First-principles data

Compound & System & Theory & Remark & Result \\
\hline
3C-SiC:Te (F-43m, 1.56% of C sites, [Te] = 7.6×10²⁰ cm⁻³) & neutral dopants in a periodic supercell, undoped r2SCAN lattice parameters, without SOC & r2SCAN meta-GGA & the same calculation in HSE06 missed its lab check & optical mass m$_{opt}$ of the unperturbed host bands filled to the same electron concentration 0.372 m_e; bare plasma frequency ω$_{p}$ of the pristine host under rigid-band n-type doping to the same carrier density 2.37 eV \\
3C-SiC (F-43m) with As on 3.7% of the Si sites (1.8×10²¹ cm⁻³) & periodic array of neutral dopants, at the undoped r2SCAN lattice, no spin-orbit coupling & LAK on r2SCAN geometries & the same calculation in HSE06 missed its lab check & optical mass m$_{opt}$ of the unperturbed host bands filled to the same electron concentration 0.388 m_e; bare plasma frequency ω$_{p}$ of the pristine host under rigid-band n-type doping to the same carrier density 2.52 eV \\
4H-SiC (P63mc) with N on 2.08% of the C sites (1.0×10²¹ cm⁻³) & periodic array of neutral dopants, site beside 4 Si (quasi-cubic), at the undoped r2SCAN lattice, site symmetry 3m, no spin-orbit coupling & LAK on r2SCAN geometries & the same calculation in HSE06 missed its lab check; another form is close in energy, and other methods may prefer it & optical mass m$_{opt}$ of the unperturbed host bands filled to the same electron concentration 0.443 m_e; bare plasma frequency ω$_{p}$ of the pristine host under rigid-band n-type doping to the same carrier density 1.77 eV \\
Si3Ge (P-4m2) with P on 4.17% of the Si sites (1.5×10²¹ cm⁻³) & ordered alloy, periodic array of neutral dopants, site beside 4 Si, at the undoped r2SCAN lattice, site symmetry -42m, no spin-orbit coupling & TASK on r2SCAN geometries & the same calculation in HSE06 missed its lab check; another form is close in energy, and other methods may prefer it; the sampled k-points may miss some valleys & Drude effective mass of the pure host with as many conduction electrons on a homogeneous positive background 0.450 m_e; unscreened plasma energy ħω_p of the undoped host at the same electron density in jellium 2.15 eV \\
3C-SiC:As (F-43m, 0.926% of C sites, [As] = 4.5×10²⁰ cm⁻³) & neutral dopants in a periodic supercell, undoped r2SCAN lattice parameters, without SOC & LAK on r2SCAN geometries & the same calculation in HSE06 missed its lab check & optical mass m$_{opt}$ of the unperturbed host bands filled to the same electron concentration 0.337 m_e; bare plasma frequency ω$_{p}$ of the pristine host under rigid-band n-type doping to the same carrier density 1.35 eV \\
SiGe:B (F-43m, N_B = 3.7×10²⁰ cm⁻³, 1.56% of Ge sites) & periodically doped ordered alloy, neutral impurities, r2SCAN cell parameters from before doping, excluding SOC & LAK on r2SCAN geometries & the same calculation in HSE06 missed its lab check & hole optical mass from rigid-band filling of the pure host to the same carrier concentration 0.314 m_e; unscreened intraband plasma energy ħω_p of the dopant-free host with the Fermi level rigidly shifted to the same hole density 1.27 eV \\
Si$_{3}$Ge in the P-4m2 structure with 1.56% substitution of Ge by P (dopant density 1.9×10²⁰ cm⁻³) & periodically doped ordered alloy, neutral impurities, r2SCAN cell parameters from before doping, excluding SOC & r2SCAN meta-GGA & the same calculation in HSE06 missed its lab check & optical mass m$_{opt}$ of the unperturbed host bands filled to the same electron concentration 0.450 m_e; bare plasma frequency ω$_{p}$ of the pristine host under rigid-band n-type doping to the same carrier density 0.759 eV \\
2H-MoSe$_{2}$:V (P63/mmc, [V] = 5.0×10²⁰ cm⁻³, 3.12% of Mo sites) & layered bulk, neutral dopants in a periodic supercell, undoped r2SCAN+rVV10 lattice parameters, without SOC & r2SCAN on r2SCAN+rVV10 geometries & the same calculation in HSE06 missed its lab check; the sampled k-points may miss some valleys & optical effective mass for the same hole doping modelled by a uniform neutralising background instead of dopants 1.00 m_e; unscreened plasma energy of the pristine host with as many holes and a uniform compensating background charge 0.834 eV \\
Si$_{3}$Ge:Ga (P-4m2, [Ga] = 7.5×10²⁰ cm⁻³, 2.08% of Si sites) & ordered alloy, periodic array of neutral dopants, site beside 2 Si and 2 Ge, at the undoped r2SCAN lattice, site symmetry mm2, no spin-orbit coupling & TASK on r2SCAN geometries & the same calculation in HSE06 missed its lab check; another form is close in energy, and other methods may prefer it & hole optical mass from rigid-band filling of the pure host to the same carrier concentration 0.315 m_e; unscreened intraband plasma energy ħω_p of the dopant-free host with the Fermi level rigidly shifted to the same hole density 1.82 eV \\
2H-MoSe$_{2}$:Re (P63/mmc, [Re] = 5.0×10²⁰ cm⁻³, 3.12% of Mo sites) & layered bulk, neutral dopants in a periodic supercell, undoped r2SCAN+rVV10 lattice parameters, without SOC & LAK on r2SCAN+rVV10 geometries & the same calculation in HSE06 missed its lab check & optical mass m$_{opt}$ of the unperturbed host bands filled to the same electron concentration 0.668 m_e; bare plasma frequency ω$_{p}$ of the pristine host under rigid-band n-type doping to the same carrier density 1.02 eV \\
2H-MoSe2 (P63/mmc) with Ta on 3.12% of the Mo sites (5.0×10²⁰ cm⁻³) & bulk layered crystal, periodic array of neutral dopants, at the undoped r2SCAN+rVV10 lattice, no spin-orbit coupling & r2SCAN on r2SCAN+rVV10 geometries & the same calculation in HSE06 missed its lab check & hole optical mass from rigid-band filling of the pure host to the same carrier concentration 0.997 m_e; unscreened intraband plasma energy ħω_p of the dopant-free host with the Fermi level rigidly shifted to the same hole density 0.835 eV \\
3C-SiC (F-43m) with P on 0.926% of the C sites (4.5×10²⁰ cm⁻³) & periodic array of neutral dopants, at the undoped r2SCAN lattice, no spin-orbit coupling & LAK on r2SCAN geometries & the same calculation in HSE06 missed its lab check & optical mass m$_{opt}$ of the unperturbed host bands filled to the same electron concentration 0.337 m_e; bare plasma frequency ω$_{p}$ of the pristine host under rigid-band n-type doping to the same carrier density 1.35 eV \\
cubic SiC (3C, F-43m) with 3.7% of the carbon atoms replaced by bismuth (1.8×10²¹ cm⁻³) & neutral dopants in a periodic supercell, undoped r2SCAN lattice parameters, without SOC & r2SCAN meta-GGA & the same calculation in HSE06 missed its lab check & optical mass m$_{opt}$ of the unperturbed host bands filled to the same electron concentration 0.381 m_e; bare plasma frequency ω$_{p}$ of the pristine host under rigid-band n-type doping to the same carrier density 2.55 eV \\
2H-WS$_{2}$ (P63/mmc) containing 2.3×10²¹ cm⁻³ substitutional Br_S defects (6.25% of S sites) & layered bulk, neutral dopants in a periodic supercell, undoped r2SCAN+rVV10 lattice parameters, without SOC & r2SCAN on r2SCAN+rVV10 geometries & the same calculation in HSE06 missed its lab check & optical mass m$_{opt}$ of the unperturbed host bands filled to the same electron concentration 0.644 m_e; bare plasma frequency ω$_{p}$ of the pristine host under rigid-band n-type doping to the same carrier density 2.22 eV \\
Si3Ge (P-4m2) with Te on 6.25% of the Ge sites (7.5×10²⁰ cm⁻³) & ordered alloy, periodic array of neutral dopants, at the undoped r2SCAN lattice, no spin-orbit coupling & HSE06 on r2SCAN geometries & this method missed its lab check; the sampled k-points may miss some valleys & Drude effective mass of the pure host with as many conduction electrons on a homogeneous positive background 0.434 m_e; unscreened plasma energy ħω_p of the undoped host at the same electron density in jellium 2.19 eV \\
SiGe (F-43m) with In on 0.926% of the Si sites (2.2×10²⁰ cm⁻³) & ordered alloy, periodic array of neutral dopants, at the undoped r2SCAN lattice, no spin-orbit coupling & r2SCAN meta-GGA & the same calculation in HSE06 missed its lab check & hole optical mass from rigid-band filling of the pure host to the same carrier concentration 0.288 m_e; unscreened intraband plasma energy ħω_p of the dopant-free host with the Fermi level rigidly shifted to the same hole density 1.02 eV \\
Si$_{3}$Ge:Sb (P-4m2, [Sb] = 3.8×10²⁰ cm⁻³, 3.12% of Ge sites) & periodically doped ordered alloy, neutral impurities, r2SCAN cell parameters from before doping, excluding SOC & r2SCAN meta-GGA & the same calculation in HSE06 missed its lab check & optical mass m$_{opt}$ of the unperturbed host bands filled to the same electron concentration 0.432 m_e; bare plasma frequency ω$_{p}$ of the pristine host under rigid-band n-type doping to the same carrier density 1.10 eV \\
Si$_{3}$Ge:As (P-4m2, [As] = 2.5×10²⁰ cm⁻³, 0.694% of Si sites) & ordered alloy, periodic array of neutral dopants, site beside 2 Si and 2 Ge, at the undoped r2SCAN lattice, site symmetry mm2, no spin-orbit coupling & r2SCAN meta-GGA & the same calculation in HSE06 missed its lab check; another form is close in energy, and other methods may prefer it; the sampled k-points may miss some valleys & Drude effective mass of the pure host with as many conduction electrons on a homogeneous positive background 0.436 m_e; unscreened plasma energy ħω_p of the undoped host at the same electron density in jellium 0.892 eV \\
0.463 at.% Al-substituted Si (Fd-3m, impurity density 2.3×10²⁰ cm⁻³) & neutral dopants in a periodic supercell, undoped r2SCAN lattice parameters, without SOC & LAK on r2SCAN geometries & the same calculation in HSE06 missed its lab check & hole optical mass from rigid-band filling of the pure host to the same carrier concentration 0.349 m_e; unscreened intraband plasma energy ħω_p of the dopant-free host with the Fermi level rigidly shifted to the same hole density 0.953 eV \\
0.781 at.% B-substituted Si (Fd-3m, impurity density 3.9×10²⁰ cm⁻³) & neutral dopants in a periodic supercell, undoped r2SCAN lattice parameters, without SOC & TASK on r2SCAN geometries & the same calculation in HSE06 missed its lab check & hole optical mass from rigid-band filling of the pure host to the same carrier concentration 0.313 m_e; unscreened intraband plasma energy ħω_p of the dopant-free host with the Fermi level rigidly shifted to the same hole density 1.31 eV \\
cubic SiC (3C, F-43m) with 3.7% of the carbon atoms replaced by nitrogen (1.8×10²¹ cm⁻³) & neutral dopants in a periodic supercell, undoped r2SCAN lattice parameters, without SOC & r2SCAN meta-GGA & the same calculation in HSE06 missed its lab check & optical mass m$_{opt}$ of the unperturbed host bands filled to the same electron concentration 0.381 m_e; bare plasma frequency ω$_{p}$ of the pristine host under rigid-band n-type doping to the same carrier density 2.55 eV \\
bulk SiGe (F-43m) in which 3.12% of the silicon sites are occupied by thallium (impurity density 7.3×10²⁰ cm⁻³) & atomically ordered alloy, neutral dopants on a regular lattice, r2SCAN cell of the dopant-free crystal, SOC off & HSE06 on r2SCAN geometries & this method missed its lab check & hole optical mass from rigid-band filling of the pure host to the same carrier concentration 0.323 m_e; unscreened intraband plasma energy ħω_p of the dopant-free host with the Fermi level rigidly shifted to the same hole density 1.77 eV \\
2H-WSe$_{2}$ (P63/mmc) containing 2.0×10²¹ cm⁻³ substitutional As_Se defects (6.25% of Se sites) & layered bulk, neutral dopants in a periodic supercell, undoped r2SCAN+rVV10 lattice parameters, without SOC & TASK on r2SCAN+rVV10 geometries & the same calculation in HSE06 missed its lab check; the sampled k-points may miss some valleys & optical effective mass for the same hole doping modelled by a uniform neutralising background instead of dopants 0.873 m_e; unscreened plasma energy of the pristine host with as many holes and a uniform compensating background charge 1.78 eV \\
SiGe:Ga (F-43m, N_Ga = 7.3×10²⁰ cm⁻³, 3.12% of Ge sites) & periodically doped ordered alloy, neutral impurities, r2SCAN cell parameters from before doping, excluding SOC & r2SCAN meta-GGA & the same calculation in HSE06 missed its lab check & hole optical mass from rigid-band filling of the pure host to the same carrier concentration 0.317 m_e; unscreened intraband plasma energy ħω_p of the dopant-free host with the Fermi level rigidly shifted to the same hole density 1.78 eV \\